Simulation summary

CaPd2Sn, (100) film, about 8 Å thick (on the ordered crystal's own axes), with Ge for the outermost Sn / hybrid DFT (HSE06) / work function Φ: 3.1 eV
monoclinic GaY6Te5(010) slab in C2/m, #12, 6.4 Å thin film / DFT (PBEsol) / work function Φ: 3.2 eV
AuHfN, (010)-oriented film, about 10 Å thick, orientation given in the ordered crystal's axes, with mercury in place of the outermost gold / DFT (PBEsol) / work function Φ: 4.0 eV
orthorhombic Y3Si(010) slab in Pnma, #62, 9.0 Å thin film / r2SCAN+SOC / work function Φ: 3.0 eV
monoclinic Sc7Y3(010) slab in C2/m, #12, 4.7 Å thin film / DFT (r2SCAN) / work function Φ: 2.7 eV
tetragonal PdTi(110) slab in P4/mmm, #123, 15.8 Å thin film / r2SCAN+rVV10 / work function Φ: 4.2 eV
tetragonal GaAg3Sr(100) slab in I4mm, #107, 9.4 Å thin film / DFT-LDA / work function Φ: 3.9 eV
rhombohedral Zn2AgBa(11-20) slab in R3m, #160, 9.0 Å thin film / r2SCAN+SOC / work function Φ: 3.0 eV